{"formula": "Rb2CeCu3Te5", "sg": "C2/m", "xc": "r²SCAN+rVV10", "closest Cu–Te contact distance [Å]": 2.58, "minimum Cu–Cu interatomic distance [Å]": 2.64, "minimum Te–Te interatomic distance [Å]": 2.93, "closest Ce–Te contact distance [Å]": 3.16, "closest Rb–Te contact distance [Å]": 3.63}